Task: estimate the v2-sregTM result for AuF in I4/mmm.
Answer: average DOS within approximately ±0.2 eV of the Fermi level 1.007 states/eV per atom and ⟨v_F⟩ 1.873 10⁵ m/s

Q: What does HSE12 give for CsClF₆ in R-3?
A: The computed smallest direct gap is 4.966 eV.